At the HISS level, an atomically thin sheet of CrTe₂I [C2/m, #12] (1 layer thick) shows an ionization energy of 5.95 eV.
At the PET-OMat-S (machine-learned potential) level, Ti₅V₃Al₂N₆ [P3m1, #156] shows an elastic constant C44 of 143.3 GPa and a Poisson's ratio (Hill average) of 0.233.
At the r²SCAN+D3(BJ) level, a SrRhZnIn(112̄0) slab [R3m, #160] (6.6 Å slab) shows a surface energy of 1.06 J/m2.
At the r2SCAN level, Cd substituting for Rh (site 1 of 2) in NbRh [Pmma] (1 in 12) shows a substitution energy of 1.75 eV.
At the r2SCAN level, a MgPtAgGa(1 1 0) slab [F4̄3m, #216] (4.5 Å slab) shows a mean distance to the nearest neighbour of 2.597 Å, a distance between the film's outermost nuclei of 2.705 Å and a shortest distance between two atoms of 2.504 Å.
According to PBEsol, a (110) slab of ScPt₂In (≈9 Å thick, In → Al substitution at the outermost In sites) has a work function of 4.20 eV.
At the LDA level, a neutral Ge vacancy in Si2GeSn [Imm2] (32-atom cell) shows a density of states within about 0.4 eV of the Fermi level of 0.208 states/eV per atom.
At the GAM level, ScCo₂C [P6₂22, #180] shows a density of states within about 0.4 eV of the Fermi level of 0.879 states/eV per atom.
At the SOGGA level, the neutral Ga vacancy (site 2 of 4) in Ga₄Al₃N₅P₂ [Cm, #8] (28-atom supercell) (remark: doubtful: the moment doesn't fit the electron count, so bands are partly filled on this k-mesh) shows a net spin moment of the cell of 1.882 μB and a largest spin moment on one atom of 0.367 μB.
According to rVV10, an atomically thin sheet of Mo₃Re₂S₇Te₃ [Cm, #8] (1 layer thick) (remark: doubtful) has an ionization energy of 5.13 eV.
According to optPBE-vdW, the neutral Al vacancy in SrAl₂S₄ [Cccm, #66] (28-atom supercell) (remark: doubtful) has a net spin moment of the cell of 0.323 μB and a largest spin moment on one atom of 0.059 μB.
According to r²SCAN+rVV10, a Zn-for-Fe substitution in SrFe₂P₄ [I4/mmm, #139] (1 out of 8) has a density of states within about 0.4 eV of the Fermi level of 0.424 states/eV per atom, a spin polarisation near the Fermi level of -15.88 %, a net spin moment of the cell of 7.529 μB and a largest spin moment on one atom of 1.460 μB.
At the PBEsol+DMFT level, a SrAgVTe₃(0 1 0) slab [P2₁/m, #11] (4.2 Å slab) shows a largest lasting moment of a d shell in the paramagnet of 2.303 μB and a largest instantaneous moment of a d shell of 2.689 μB.
According to SevenNet-0 (machine-learned potential), V₅Ru₂Fe [I4/mmm, #139] has a formation energy of -0.27 eV/atom.
At the r2SCAN level, Zn₇Se₂Te₅ [Cm, #8] shows a lattice constant a of 7.341 Å, a lattice constant b of 4.238 Å and a lattice constant c of 24.31 Å.
At the HISS level, LuPt₂Si₂ [P4/nmm, #129] shows a density of states within about 0.4 eV of the Fermi level of 0.367 states/eV per atom.